Calculated properties

LaNiIrSnP (P4/nmm); DFT-r2SCAN; average Bader charge of La: 1.59 e; average Bader charge of Ni: -0.12 e; average Bader charge of Ir: -1.01 e; average Bader charge of Sn: 0.25 e; average Bader charge of P: -0.71 e
Sc4RuAg (No. 123); DFT-r2SCAN; average Bader charge of Sc: 0.97 e; average Bader charge of Ru: -2.28 e; average Bader charge of Ag: -1.61 e
Y2Mg6Zr (No. 191); DFT-r2SCAN; average Bader charge of Y: 0.42 e; average Bader charge of Zr: -3.70 e
KYNb6Br18 (R3); r2SCAN+rVV10; average Bader charge of K: 0.88 e; average Bader charge of Y: 2.09 e; average Bader charge of Nb: 1.23 e; average Bader charge of Br: -0.58 e
GdCuSnTe3 (No. 63); r2SCAN+rVV10; average Bader charge of Gd: 1.69 e; average Bader charge of Cu: 0.12 e; average Bader charge of Sn: 0.83 e; average Bader charge of Te: -0.88 e
lanthanum sesquicarbide (No. 220); DFT-r2SCAN; average Bader charge of La: 1.51 e; average Bader charge of C: -1.01 e
C14H10Cl2N2 (No. 14); r2SCAN+rVV10; average Bader charge of C: 0.10 e; average Bader charge of H: 0.07 e; average Bader charge of N: -0.83 e; average Bader charge of Cl: -0.26 e
Cd2AuGaTe4 (No. 121); r2SCAN+rVV10; average Bader charge of Cd: 0.58 e; average Bader charge of Au: -0.22 e; average Bader charge of Ga: 0.72 e; average Bader charge of Te: -0.41 e
C8H6Br4 (No. 2); r2SCAN+rVV10; average Bader charge of C: -0.01 e; average Bader charge of H: 0.09 e; average Bader charge of Br: -0.11 e
C13H19N3O5 (No. 4); r2SCAN+rVV10; average Bader charge of C: 0.35 e; average Bader charge of H: 0.30 e; average Bader charge of O: -1.27 e; average Bader charge of N: -1.29 e
Sc4NiIr2Zn (No. 166); DFT-r2SCAN; average Bader charge of Sc: 1.57 e; average Bader charge of Ni: -1.01 e; average Bader charge of Ir: -2.33 e; average Bader charge of Zn: -0.61 e
MgSb2O2(PO4)2 (No. 1); DFT-r2SCAN; average Bader charge of Mg: 1.77 e; average Bader charge of Sb: 2.64 e; average Bader charge of P: 3.88 e; average Bader charge of O: -1.48 e
SrAg2SiSe2S2 (No. 5); DFT-r2SCAN; average Bader charge of Ag: 0.35 e; average Bader charge of Sr: 1.59 e; average Bader charge of Si: 2.48 e; average Bader charge of Se: -1.10 e; average Bader charge of S: -1.28 e
KY2I7 (No. 65); r2SCAN+rVV10; average Bader charge of K: 0.91 e; average Bader charge of Y: 1.97 e; average Bader charge of I: -0.69 e
Sc3Cu2Al7 (No. 166); DFT-r2SCAN; average Bader charge of Sc: 1.43 e; average Bader charge of Cu: -2.12 e; average Bader charge of Al: 0.00 e
SbOF3 (No. 2); r2SCAN+rVV10; average Bader charge of Sb: 3.27 e; average Bader charge of O: -1.21 e; average Bader charge of F: -0.69 e
CuScS2 (No. 62); DFT-r2SCAN; average Bader charge of Cu: 0.51 e; average Bader charge of Sc: 1.85 e; average Bader charge of S: -1.18 e
PuBrF2 (No. 63); r2SCAN+U; average Bader charge of Pu: 2.27 e; average Bader charge of Br: -0.68 e; average Bader charge of F: -0.80 e
K2NiIO6 (No. 12); DFT-r2SCAN; average Bader charge of K: 0.89 e; average Bader charge of Ni: 1.35 e; average Bader charge of I: 3.49 e; average Bader charge of O: -1.11 e
HfNiZnAl (No. 216); DFT-r2SCAN; average Bader charge of Hf: 1.40 e; average Bader charge of Ni: -1.49 e; average Bader charge of Zn: -0.94 e; average Bader charge of Al: 1.03 e
Sr2ScSbO6 (No. 12); DFT-r2SCAN; average Bader charge of Sr: 1.63 e; average Bader charge of Sc: 2.11 e; average Bader charge of Sb: 3.07 e; average Bader charge of O: -1.41 e
Ti2PtIn (No. 123); DFT-r2SCAN; average Bader charge of Ti: 1.17 e; average Bader charge of Pt: -1.99 e; average Bader charge of In: -0.36 e
Y2NiSn2 (No. 12); DFT-r2SCAN; average Bader charge of Y: 1.58 e; average Bader charge of Ni: -0.89 e; average Bader charge of Sn: -1.14 e
Ba(XeF2)5(AsF6)2 (No. 69); DFT-r2SCAN; average Bader charge of Ba: 1.82 e; average Bader charge of As: 3.27 e; average Bader charge of Xe: 1.26 e; average Bader charge of F: -0.67 e